Calculated properties

When monoclinic RuAu2Se3 (space group Pm) is calculated with r²SCAN+rVV10, the average volume per atom is 19.8 Å3/atom. When LaNbS4 (space group Pc) is calculated with r²SCAN+rVV10, the average volume per atom is 20.4 Å3/atom.